Calculated properties

- LiSn32Te32 in P-43m, no spin: r2SCAN+rVV10 heat of formation -0.3 eV/atom
- BiLuSr₂O₆ in P2₁/c, #14: DFT (r2SCAN) modulus of rigidity 73 GPa, E-modulus 186 GPa